First-principles data

Fe1 N1 Ni2 Pt1 (space group P4/mmm, no. 123)
functional: DFT (PBEsol)
remark: not the ground state
enthalpy of formation: -0.1 eV per atom

Al1 Nb1 W1 (space group Imma, no. 74)
functional: PET-OMat-S (machine-learned potential)
Voigt–Reuss–Hill shear modulus: 94.44 GPa
Hill-averaged Young's modulus: 242.5 GPa
ν$_{H}$: 0.284
polycrystalline longitudinal sound velocity: 5.585 km/s
transverse wave speed c$_{T}$ in a polycrystalline solid: 3.068 km/s
elastic-constant Debye temperature T$_{D}$: 397.9 K

SrCa3Cd2O6 (space group C2)
functional: DFT (PBEsol)
Voigt–Reuss–Hill shear modulus: 62.05 GPa
Hill-averaged Young's modulus: 158.2 GPa
max. Γ phonon freq. (computed cell): 461.9 cm⁻¹
energy of mixing ΔE$_{mix}$ (reference states: SrCa$_{5}$O$_{6}$ and SrCd$_{5}$O$_{6}$, both in space group C2/m): -10.91 meV/atom
ν$_{H}$: 0.275
polycrystalline longitudinal sound velocity: 6.144 km/s

Al1 Ga3 In2 Sb6 (space group P3m1, no. 156)
functional: PET-MAD-S 1.6 (machine-learned potential)
incompressibility: 46 GPa

Cs2 O4 Te1 (space group I4/mmm, no. 139)
functional: SevenNet-l3i5 (machine-learned potential)
remark: doubtful: it relaxed to a cell whose proportions differ from the given one's by over 8%
C$_{44}$: 5.90 GPa
ν$_{H}$: 0.156
polycrystalline longitudinal sound velocity: 2.725 km/s
transverse wave speed c$_{T}$ in a polycrystalline solid: 1.740 km/s
elastic-constant Debye temperature T$_{D}$: 206.7 K

Cd1 Cl6 Rh1 Tl1 (space group P312, no. 149), under biaxial strain of +0.5% in the (10$\bar{1}$0) plane
functional: optB88-vdW
computed band gap: 1.4 eV

ZrNi4Cu (space group F-43m)
functional: DFT (PBEsol)
incompressibility: 200 GPa

CuZrSe2 (space group P-3m1)
functional: optB88-vdW
enthalpy of formation: -0.9 eV per atom

As1 Au1 Ca1 (space group P6$_{3}$mc, no. 186)
functional: DFT (PBEsol)
Voigt–Reuss–Hill shear modulus: 33.21 GPa
Hill-averaged Young's modulus: 84.99 GPa
C$_{11}$: 161.0 GPa
C$_{12}$: 87.90 GPa
C$_{13}$: 28.36 GPa
C$_{33}$: 62.72 GPa

In3 S1 Se1 (space group P2/m, no. 10)
functional: hybrid DFT (HSE06)
computed band gap: 0.0 eV

As1 Se2 (space group C2/m, no. 12)
functional: AFQMC
cohesive energy E$_{c}$: 2.783 eV per atom

ordered Sn$_{0.25}$Si$_{0.75}$ (space group P3m1, no. 156)
functional: TASK
remark: doubtful: the gap is so narrow that the bands may be crossed or inverted
computed smallest valence-to-conduction band gap at the same k-point: 0.208 eV

Ag1 Al2 Cu1 S4 (space group I$\bar{4}$2m, no. 121)
functional: DFT (PBEsol)
incompressibility: 84 GPa

Ni2 Pd1 Pt1 Si2 (space group P3m1, no. 156)
functional: PET-OMat-S (machine-learned potential)
lowest zone-center optical phonon frequency (negative if imaginary): 98.03 cm⁻¹

Nb1 Ni3 (space group Pmmn, no. 59), under uniaxial strain of +2% in the [010] direction
functional: AM05
average DOS within approximately ±0.2 eV of the Fermi level: 0.683 states/eV per atom

Na2CdI4 (space group I-42m)
functional: BEEF-vdW
remark: doubtful: it relaxed to a cell whose proportions differ from the given one's by over 8%
lowest zone-center optical phonon frequency (negative if imaginary): -45.40 cm⁻¹

Ag1 Cl5 Li4 (space group R3m, no. 160)
functional: GW (G₀W₀@PBEsol)
computed smallest valence-to-conduction band gap at the same k-point: 4.915 eV

MgHg3S4 (space group P-43m)
functional: DFT (r2SCAN)
directionally averaged hole effective mass (harmonic mean): 0.265 mₑ
Voigt–Reuss–Hill shear modulus: 15.84 GPa
Hill-averaged Young's modulus: 43.60 GPa
C$_{11}$: 70.33 GPa
C$_{12}$: 53.12 GPa

LaLuCu2O2Te2 (space group P4mm)
functional: r2SCAN+D3(BJ)-ATM
remark: without LO-TO splitting
highest Γ-point phonon frequency: 460 cm⁻¹

Br3 Cl3 K2 Te1 (space group Cm, no. 8), lattice fixed to that of Rb$_{2}$TeBr$_{3}$Cl$_{3}$
functional: hybrid DFT (HSE06)
computed smallest valence-to-conduction band gap at the same k-point: 3.398 eV

Ti6Al2O (space group Fm-3m)
functional: DFT (r2SCAN)
incompressibility: 142 GPa

Ag2 As1 S3 (space group Imm2, no. 44), under biaxial strain of -4.5% in the (100) plane
functional: DFT (LDA)
mean atomic volume: 20 Å³ per atom

Ge1 In1 Ir2 (space group P4/mmm, no. 123)
functional: hybrid DFT (HSE06)
elastic-constant Debye temperature T$_{D}$: 242.1 K

Co3 Te4 V1 (space group P$\bar{4}$3m, no. 215)
functional: rSCAN
enthalpy of formation: 0.0 eV per atom

P (space group P2/m, no. 10), under uniaxial strain of +1% in the [010] direction
functional: LDA (VWN)
average DOS within approximately ±0.2 eV of the Fermi level: 0.042 states/eV per atom

Cu1 Mn1 Ni1 (space group I4mm, no. 107)
functional: MACE-MPA-0 (machine-learned potential)
remark: doubtful: the cell is unstable against strain in DFT
incompressibility: 151 GPa

γ-InSe, under uniaxial strain of -3% in the [1$\bar{1}$00] direction
functional: GW (G₀W₀@HSE06)
computed smallest valence-to-conduction band gap at the same k-point: 1.783 eV
measured: unstrained InSe (rhombohedral, R3m): smallest direct gap 1.35 eV

Hf2 Rh1 Zr1 (space group P4/mmm, no. 123), under uniaxial strain of -0.8% in the [110] direction
functional: PET-MAD-S 1.6 (machine-learned potential)
remark: without LO-TO splitting
highest Γ-point phonon frequency: 156 cm⁻¹

Ba1 O7 Te2 Zn1 (space group Ama2, no. 40), pressure: 2.5 GPa
functional: DD-r2SCANH
computed smallest valence-to-conduction band gap at the same k-point: 4.572 eV

Hf1 In4 V2 (space group I4/mmm, no. 139)
functional: DFT (LDA)
remark: doubtful: it includes the strain energy of another functional's geometry
enthalpy of formation: 0.1 eV per atom

S5 Ta2 Te1 W1 (space group P3m1, no. 156)
functional: HSE06+D3(BJ)
mean atomic volume: 18 Å³ per atom

Mg6 S8 Sn1 (space group Fm$\bar{3}$m, no. 225)
functional: DFT (r2SCAN)
static ε$_{r}$: 13